Calculated properties

Formula	Symmetry	Functional	Result
LiMn2BO4	Pc	r²SCAN	largest local moment 3.89 μB; μ_0M_s 0.00 T; energy by which FM order is favored over the best competing order -203 meV per magnetic atom
Ni4PdPt	P4/mmm	r²SCAN	largest local moment 0.93 μB; μ_0M_s 0.64 T; magnitude of the spin polarization at the Fermi level 75 %